Formula; Space group; Case; Functional; Remark; Result
amorphous oxide of In and Ga in the atomic ratio 1:1; -; "O vacancy holding one H (charge 0; as H on metal; the missing O was bonded to 2 In and 1 Ga; nearest metals Ga at 2.0 Å, In at 2.0 Å, In at 2.1 Å, In at 3.7 Å and Ga at 3.7 Å)"; HSE06 on r2SCAN geometries; "not checked against measurements; a learned potential made the glass; it may ionize in a larger cell; this form is never the stable one in HSE06"; "RMS field spread σ_B of the whole In, Ga and H EPR hyperfine pattern about its center of gravity 122.8 mT; rms width of the whole ESR spectrum from In, Ga and H hyperfine coupling with the dominant nucleus omitted 27.9 mT; fractional spin participation ratio in a supercell of approximately 180 atoms 0.023"
amorphous In-Ga oxide (In:Ga = 2:1); -; "In atom (bonded to 5 O; 2.89 Å from the defect) at interstitial H (charge -1; as a hydroxyl; nearest metals In at 2.8 Å, In at 2.9 Å, Ga at 2.9 Å, In at 3.0 Å and In at 3.1 Å)"; HSE06 on r2SCAN geometries; "such values missed their lab check, which had only other elements; a learned potential made the glass; metals trap two of the electrons, and in HSE06 such forms are almost never as stable as charge +1; includes a lasting rearrangement of the glass"; ¹¹⁵In quadrupole coupling C_Q (eQV_zz/h) -216 MHz
amorphous Al2O3 on amorphous In3GaZn2O8; -; "O atom (bonded to 2 Zn at 1.97 to 2.29 Å and 2 In at 2.14 to 2.21 Å; 2.6 Å from the defect's centre; 3.2 Å into the amorphous In3GaZn2O8 from the interface) at an O vacancy (charge 0; 5.2 Å into the amorphous In3GaZn2O8 from the interface) in a stack"; PBEsol ΔSCF on HSE06 geometries; "atoms' shifts narrowly missed their lab check; one small model of the interface"; "O 1s core-electron binding energy shift (ΔCEBE), zeroed at the interior average of the amorphous In3GaZn2O8 film without the defect -0.18 eV; initial-state part of ΔE_B(O 1s) w.r.t. the mean E_B of interior sites in amorphous In3GaZn2O8 with the defect absent 0.12 eV; screening contribution to the O 1s binding-energy shift with respect to the average inside the a-In3GaZn2O8 without the defect -0.30 eV"
single Mg_N substitution in the top atomic plane of the N-terminated (10-11) surface of ε-TaN; -; optimized geometry has Mg off its nominal site; rev-vdW-DF2; "this method missed its lab check on pure metals; reference state: metastable, as a structure with a displaced host atom lies over 1 eV lower"; E_segr from a like site at 4.8 Å depth to this site (negative if exothermic) -8.21 eV
O-vacancy defect near the HfO2(100) (orthorhombic)/SiO2 (amorphous) interface; -; offset 0.3 Å from interface no. 1 toward the interior of the orthorhombic HfO2; r²SCAN; "one site in one model; the same calculation in HSE06 missed its lab check"; "E(0/-1) − E_v, orthorhombic HfO2 4.18 eV; E(-1/-2) − E_v, orthorhombic HfO2 4.34 eV"
Si2N2O; Cmc21; sinoite structure, axes c < b < a, in tension along [100], other stresses relaxed; RPBE; -; "true tensile stress at 1% strain 2.76 GPa; true tensile stress at 2.5% strain 6.93 GPa; true tensile stress at 5% strain 13.8 GPa; true tensile stress at 7.5% strain 20.7 GPa; true tensile stress at 10% strain 27.3 GPa; true tensile stress at 12.5% strain 33.6 GPa"
N on As's site with added H near the interface of Al2O3 on As-terminated In0.5Ga0.5As(001); -; 3.8 Å below the upper Al2O3/As-terminated In0.5Ga0.5As(001) interface (interface 1), in the In0.5Ga0.5As; HISS; "one site in one model; includes a wider rearrangement of the stack; not checked against measurements"; binding energy relative to an isolated H atom with the Fermi level at the conduction band minimum of In0.5Ga0.5As (positive = bound) 2.78 eV
diamond cubic Si; Fd-3m; Ge on Si's site next to interstitial N, net spin 1 μB at charge 0 and 0 μB at charge -1, in a metastable form at charge 0; HSE; "other motions may carry the capture; such barriers missed their lab check, and real ones can be far lower"; Marcus barrier for hole capture in charge state -1 0.07 eV
Ir; Fm-3m; Nb on Ir's site at the 1/2⟨110⟩ 60° dislocation, Burgers vector 1/2⟨110⟩, line along ⟨110⟩, glide plane (111), one defect per 8.1 Å of line; GGA-PBEsol; -; "Löwdin charge on Nb at the dislocation core 0.15 e; distance of the lowest-energy site from the dislocation core centre 2.1 angstrom; excess Voronoi volume of its most stable site in the clean dislocation core 4.3 %"
c-BN; -; sulfur-silicon pair (SN–SiB), energetically preferred configuration in each charge state; HSE; "the pair may not be bound; not checked against measurements"; "variation in defect formation energy with Fermi level at the top of the valence band, charge state +1, isotropic volume change of -1.5% 644 meV; variation in defect formation energy with Fermi level at the top of the valence band, charge state +1, isotropic volume change of +1.5% -627 meV; change in defect formation energy at -2% biaxial strain in the (001) plane, most favorable orientation, charge state +1, Fermi level at the VBM 1446 meV; change in defect formation energy at +2% biaxial strain in the (001) plane, most favorable orientation, charge state +1, Fermi level at the VBM -1118 meV; E_form(ε = -1%) − E_form(ε = 0), uniaxial σ ∥ [110], q = +1, E_F = E_V, lowest-energy orientation 357 meV; E_form(ε = +1%) − E_form(ε = 0), uniaxial σ ∥ [110], q = +1, E_F = E_V, lowest-energy orientation -314 meV"
single Co adatom on Ru(0001) with 0.25 ML Bi substituted into the top layer; -; -; transition-state theory on r2SCAN+rVV10 with PBEsol's prefactor; "not checked against measurements; the adatom is metastable, as it's lower once it enters or rearranges the surface; the slab's magnetism may be an artefact; the clean slab's structure differs between functionals; the added element's arrangement is assumed; the prefactor is assumed, and may be tenfold off"; "k_ex per path, adatom ↔ surface atom (T = 25 °C) 18 s⁻¹; k_ex per path, adatom ↔ surface atom (T = 100 °C) 3600 s⁻¹; k_ex per path, adatom ↔ surface atom (T = 250 °C) 1.5e+06 s⁻¹; k_ex per path, adatom ↔ surface atom (T = 400 °C) 4.4e+07 s⁻¹"
the gas-phase dissociative electron attachment e⁻ + RhCp(CO)(NCMe) → Rh(CO)(NCMe)⁻ (rearranged) + Cp; -; NCMe: acetonitrile; PBE0-D3(BJ)//ωB97X-D3(BJ); not checked against measurements; thermochemical reaction threshold ΔE(0 K) 1.31 eV
amorphous oxide of Ga and Zn in the atomic ratio 5:1; -; "O atom (neighbours Ga at 1.84 Å (which has 4 O), Ga at 2.01 Å (4 O), Zn at 2.05 Å (5 O), Ga at 2.23 Å (5 O); 2.58 Å from the defect) at an O vacancy (charge +2; the missing O was bonded to 3 Ga; nearest metals Ga at 2.1 Å, Ga at 2.6 Å, Ga at 2.7 Å, Ga at 2.9 Å and Ga at 3.8 Å), 1 eV broadening applied, energy calibrant: measured ZnO peak"; LAK with a full core hole on r2SCAN geometries; "not checked against measurements; a learned potential made the glass; includes a lasting rearrangement of the glass"; "O K-edge XANES peak height (absolute cross section, peak 1 of 2) 1.00 Mb; cross section at the 2nd of 2 maxima in the O K-edge NEXAFS 0.83 Mb"
bilayer of MoSSe (S-Mo-Se from the bottom) over MoSSe (Se-Mo-S from the bottom) along the sliding path from AbA BcB to AbA CaC; -; anion sites in capitals, lowest plane first, at a biaxial strain of -2%; DFT-LDA; not checked against measurements; "monolayer 2D elastic constant C11 157.3 N/m; monolayer 2D elastic constant C12 32.6 N/m"
α-cristobalite SiO2(101) with 4.9 single silanols per nm²; -; "band of the skeletal bend at Si bonded to two C, N and O (mixed with the Si-N stretch of N bonded to two C and Si; skeletal bend at N bonded to two C and Si; one mode per cell) at the reacting site after the step O-H* + SiMe3(NC4H8) → O-SiMe2(NC4H8)* + CH4, 1.6 nm² cell"; GGA-PBEsol; "not checked against measurements; the product may have lower forms; less sure, as it couples to atoms that were held"; IR intensity per cell with the field normal to the surface 30 km/mol
an extra Fe atom in amorphous Si3N4; -; charge +3, Fermi level at mid-gap, mean over cells' lowest sites; DD-PBE0 on r2SCAN geometries; "not checked against measurements; a learned potential made the glass; charge or spin leaves the guest in some cells; the guest binds to a flaw of the glass in some cells"; insertion energy relative to an isolated Fe atom -0.32 eV
hexagonal La2O3; -; carbon substituting for lanthanum (CLa), total magnetization (μB): 1 for q = -2, 2 for q = -3, metastable minimum for q = -3; HSE06 + one-dimensional multiphonon theory; "it has rearranged away from the named sites; one charge is never the lowest (negative U); the same atoms are lower as another defect; such values missed their lab check badly, and real capture can be far faster"; "σ_n(T = 300 K) for direct multiphonon capture of an electron at a defect of charge -2 2.7e-18 cm²; σ_n(T = 150 K) for direct multiphonon capture of an electron at a defect of charge -2 7.9e-20 cm²; σ_n(T = 450 K) for direct multiphonon capture of an electron at a defect of charge -2 1.4e-17 cm²; electron trapping coefficient at 300 K via direct multiphonon emission, trap charge state -2 prior to capture 3.1e-11 cm³/s; thermal activation energy of σ_n near 300 K, electron capture at q = -2 0.12 eV"
GaP; -; magnesium-oxygen pair (MgGa–OP), charge -1, spin 1/2, about Cs symmetry, nucleus: P with 4 Ga at 2.35 to 2.37 Å, 2.36 Å from the atom with the most spin, mean of 2 alike; HSE; the isotropic part lacks core polarization; "³¹P HFC A_xx (principal value of smallest magnitude) 101 MHz; median-magnitude eigenvalue of A(³¹P) 105 MHz; largest-magnitude principal value of the ³¹P hyperfine tensor 153 MHz"
reaction MoH2Cp2* → MoH2(Cp)* + (Cp)* on Si-terminated tetragonal MoSi2(112) precovered with 7.3 H per nm²; -; 1.65 nm² surface supercell; r2SCAN+rVV10//rev-vdW-DF2; "the same calculation in rev-vdW-DF2 missed its lab check on clean surfaces' barriers; the surface itself rearranges; the layer rearranges into a higher form than its reference, and a lower one may exist; DFT didn't follow the whole path; the clean surface's value is doubtful"; transition-state energy relative to that on the clean surface, both referenced to the gas phase 0.91 eV
AlH2(N(CH3)3) adsorbed on Al/Ru-terminated RuAl(110); -; -; r2SCAN+rVV10//rev-vdW-DF2; "the same calculation in rev-vdW-DF2 missed its lab check; the slab's lower magnetic state isn't used"; formation energy ΔE_f with respect to solid aluminum and gaseous CH4, NH3 and H2 -0.92 eV
reactant complex of the gas-phase ligand exchange PtH2(MeCp)(CH3) + AlH3 → PtH3(MeCp) + AlH2(CH3); -; spin multiplicity 1; ωB97M-V//ωB97X-D3(BJ); not checked against measurements; H − H(separated reactants) at 298 K -57.0 kJ mol⁻¹
NiSi; Pnma; freestanding 1.28-nm-thick (100)-oriented thin film, 20 atomic planes, both sides ending in Si 0.87 Å above the adjacent Ni plane as cut, ordered O overlayer adsorbed on the upper side at 5.4 atoms nm⁻², current in the [001] direction at 300 K; r²SCAN; not checked against measurements; "width-normalised ballistic conductance for a chemical potential shift of -0.2 eV 5.12 G₀/nm; width-normalised ballistic conductance for a chemical potential shift of -0.1 eV 5.14 G₀/nm; width-normalised ballistic conductance for a chemical potential shift of +0.1 eV 5.01 G₀/nm; width-normalised ballistic conductance for a chemical potential shift of +0.2 eV 4.80 G₀/nm"
amorphous phase of W48N12O40; -; from a melt-quench simulation; r2SCAN on PBEsol geometries; a learned potential made the glass; electronic density of states at the Fermi energy 0.32 states/(eV atom)
nitrogen-doped ZnTe (F-43m) with a dopant concentration of 2.8×10²⁰ atoms/cm³ (1.56% of the tellurium replaced); -; regular array of uncharged dopant atoms, r2SCAN+rVV10-optimized cell of the undoped host, spin-orbit effects omitted; TASK on r2SCAN geometries; not checked against measurements; free-hole count per dopant 1